Formula	Symmetry	System	Method	Remark	Result
La6Co2Pd	-	thin (11-20)-oriented layer, t_film ≈ 14 Å, surface ∥ parent {10-10}_hex, Y replacing the outermost La	HSEsol	-	N(E) within ~0.2 eV of EF 0.845 states/eV per atom
CoPtCuAl5	-	thin (110)-oriented layer, ~8 Å thick	r2SCAN	-	N(E) within ~0.2 eV of EF 0.341 states/eV per atom; near-EF spin polarization 2.20 %; largest single-site spin moment (m_max) 1.186 μB
(001)-oriented PtPd2Cu surface	Cmcm, No. 63	thickness t = 9.6 Å	PBEsol	doubtful	N(E) within ~0.2 eV of EF 1.440 states/eV per atom
RuB2	-	(110) film, about 7 Å thick	vdW-DF-C09	-	N(E) within ~0.2 eV of EF 0.349 states/eV per atom
NbMoS4	Pmmn	sheet, 1 layer	LDA	-	N(E) within ~0.2 eV of EF 0.509 states/eV per atom
(100)-oriented CaY2Zn2 surface	P4/mbm, No. 127	thickness t = 12.3 Å	PBEsol	-	N(E) within ~0.2 eV of EF 1.112 states/eV per atom
VIr8	-	thin (110)-oriented layer, thickness ≈ 11 Å, indexed as {100} in the underlying cubic cell, Rh substituted for the outermost Ir	r2SCAN	-	N(E) within ~0.2 eV of EF 1.080 states/eV per atom
(100)-oriented FeCo5Ni2 surface	I4/mmm, No. 139	thickness t = 5.2 Å	r2SCAN	-	N(E) within ~0.2 eV of EF 0.791 states/eV per atom; near-EF spin polarization -63.85 %; largest single-site spin moment (m_max) 3.192 μB
(11-20)-oriented SrYPt2P2 surface	P-3m1, No. 164	thickness t = 6.1 Å	HISS	-	N(E) within ~0.2 eV of EF 0.486 states/eV per atom
(100)-oriented YFe2GeP surface	I4mm, No. 107	thickness t = 7.7 Å	SOGGA	doubtful	N(E) within ~0.2 eV of EF 0.779 states/eV per atom; near-EF spin polarization 0.69 %; largest single-site spin moment (m_max) 1.636 μB
CoNiCu2	R3m	-	PBEsol	-	N(E) within ~0.2 eV of EF 0.907 states/eV per atom; Fermi velocity averaged over the Fermi surface 3.290 10⁵ m/s; near-EF spin polarization -62.41 %; Hill-averaged shear modulus GH 81.66 GPa; modulus of elasticity (Hill average) 215.0 GPa; elastic constant C11 337.4 GPa
(11-20)-oriented Bi surface	P63/mmc, No. 194	thickness t = 10.7 Å	PBEsol+D3(BJ)	doubtful	N(E) within ~0.2 eV of EF 0.052 states/eV per atom
AuAg8	-	thin (110)-oriented layer, thickness ≈ 12 Å, indexed as {100} in the underlying cubic cell, In substituted for the outermost Ag	HSE06	-	N(E) within ~0.2 eV of EF 0.320 states/eV per atom
(110)-oriented Ge3Se4 surface	C2/m, No. 12	thickness t = 10.7 Å	r2SCAN	-	N(E) within ~0.2 eV of EF 0.209 states/eV per atom
(110)-oriented Hf4C3N surface	P4/mmm, No. 123	thickness t = 4.6 Å	SOGGA	-	N(E) within ~0.2 eV of EF 0.268 states/eV per atom
MoRu6	-	thin (001)-oriented layer, thickness ≈ 12 Å, indexed as {210} in the underlying cubic cell, Co substituted for the outermost Ru	PBEsol	-	N(E) within ~0.2 eV of EF 1.184 states/eV per atom; near-EF spin polarization -14.01 %; largest single-site spin moment (m_max) 1.385 μB